Q: What does HSE06 at r²SCAN's lattice give for a pair made of F substituting for O and Zr substituting for Si (F_O–Zr_Si) in quartz (silica) (space group P3221, no. 154) (charge +1, C1 symmetry, local vibrational mode: the only one, mainly a stretch of Si-F, in a phonon gap) (remark: its lab check passed, but had no case like this)?
A: The vibrational frequency in the harmonic approximation is 946 cm⁻¹.

Q: What does r²SCAN+rVV10 give for a gain peak (mostly the symmetric C-H stretch of CH3 bonded to Si) in the infrared difference spectrum (after less before, reacting groups only, field normal to the surface, 20 cm-1 line width) of the step Si-H* + SiMe3(NMe2) → Si-SiMe3* + HNMe2 on dimerized Si(100) slab (2×1 reconstruction, one terminal H per dimer atom) (1.2 nm² supercell) (remark: the product may have lower forms)?
A: The vibrational frequency in the harmonic approximation is 3009 cm⁻¹.